triclinic Li4MnVAs3O12 [P1, no. 1] by PBEsol => shear modulus (Hill average) 32.76 GPa, Young's modulus (Hill average) 85.79 GPa, largest spin moment on one atom 4.154 μB, Poisson's ratio (Hill average) 0.309, longitudinal speed of sound in a polycrystal 5.738 km/s, transverse speed of sound in a polycrystal 3.014 km/s
trigonal Pb3Cl4Br2 [P-3m1, no. 164] by r2SCAN => bulk modulus 36 GPa
orthorhombic ZrCoSi [Pnma, no. 62], (010)-plane biaxial strain: -1.2% by SevenNet-0 (machine-learned potential) => volume 14.8 Å³/atom
orthorhombic MnCo4Ga3 [Pmmm, no. 47], (100)-plane biaxial strain: +2.4% by r2SCAN (remark: doubtful) => density of states within about 0.2 eV of the Fermi level 0.420 states/eV per atom, spin polarisation near the Fermi level 35.78 %, largest spin moment on one atom 3.325 μB
AgCd2AlSe4 [Cm], -3% uniaxial strain along [100] by HSE06 => theoretical smallest direct gap 1.282 eV, energy relative to the unstrained cell 3.555 meV/atom, uniaxial stress, positive in tension -1.312 GPa
tetragonal NbRu3 [I4/mmm, no. 139], [001] axis strained uniaxially by -3.6% by SevenNet-l3i5 (machine-learned potential) => volume 15.0 Å³/atom
monoclinic MgAl2Se2Te2 [C2, no. 5] by HSE06 => bulk modulus 36 GPa
GeSiCSn [I212121], +2% uniaxial strain along [010], other dimensions held by evGW@r²SCAN => theoretical smallest direct gap 1.364 eV
tetragonal Pb2SnSiAs4 [I-42m, no. 121] by MS2 => density of states within about 0.2 eV of the Fermi level 0.377 states/eV per atom
trigonal Cr4Zn2CAs [P-3m1, no. 164] by PET-OMat-S (machine-learned potential) (remark: without LO-TO splitting) => highest zone-center phonon 684 cm-1
rhombohedral TaNbCo3Cu [R3m, no. 160] by MACE-MPA-0 (machine-learned potential) => elastic constant C44 63.40 GPa, Poisson's ratio (Hill average) 0.347, longitudinal speed of sound in a polycrystal 5.494 km/s, transverse speed of sound in a polycrystal 2.656 km/s, elastic Debye temperature 379.1 K
Ta2VFe3 [R-3m], +4.5% biaxial strain in the (0001) plane by PBEsol => magnetic moment 0.00 μB/atom
MnIrNiAl [Pmmm] by PBEsol => volume 12.7 Å³/atom
monoclinic MnCoPd2Ni2 [P2/m, no. 10], [010] axis strained uniaxially by +1.5% by PBEsol => volume 12.3 Å³/atom
triclinic C8H5FN4 [P-1, no. 2], under 3 GPa pressure by HSE06+D3(BJ) => theoretical band gap 3.39 eV
orthorhombic RuPtCu2Al2 [Fmm2, no. 42] by rSCAN (remark: doubtful: it includes the strain energy of another functional's geometry) => formation energy -0.12 eV/atom
rhombohedral MgTa3Fe8 [R3m, no. 160] by EAM (force field) => volume 13.4 Å³/atom
monoclinic NbWMoSe6 [Cm, no. 8], under 3 GPa pressure by GFN1-xTB (tight binding) => density of states within about 0.2 eV of the Fermi level 0.670 states/eV per atom
tetragonal rubidium calcium chloride [P4/mbm, no. 127] by PBEsol => theoretical band gap 5.22 eV
C4H6AuF6N2P [Pa-3], -1% uniaxial strain along [110] by r²SCAN+D3(BJ) (remark: doubtful: the cell may not be fully relaxed) => energy relative to the unstrained cell 0.084 meV/atom
Ag2Zn3In3 [R32], on the lattice of Ag2Zn3Al3 by LDA => density of states within about 0.2 eV of the Fermi level 0.133 states/eV per atom
hexagonal NiWAs2 [P63/mmc, no. 194] by PET-OMat-S (machine-learned potential) => formation energy -0.08 eV/atom
Ag2ScGaS4 [I-42m] by PBEsol (remark: doubtful) => hole mass (harmonic mean over directions) 1.044 m_e
rhombohedral nickel titanate [R-3, no. 148] by r2SCAN => density 5.090 g/cm³, mean distance to the nearest neighbour 1.890 Å, lattice constant a 5.020 Å, lattice constant c 27.72 Å [observed: NiTiO3 (hexagonal, R-3): density = 5 g/cm³ (298 K)]